Calculated properties

non-crystalline SiO2 with 4.1 surface OH groups per square nanometer, reaction O-H* + SiHCl3 → O-SiHCl2* + HCl, 1.45 nm² supercell
functional: ωB97M-V//r2SCAN+rVV10 with a CCSD(T) cluster correction
remark: not checked against measurements; one patch of a glass that a learned potential made; the reference surface relaxed to a lower form; the slab has a lower form
adsorbed-product state energy with respect to the isolated reactants: -0.74 eV
reaction energy between isolated reactants and isolated products: -0.39 eV
E_des of the gaseous product: 0.35 eV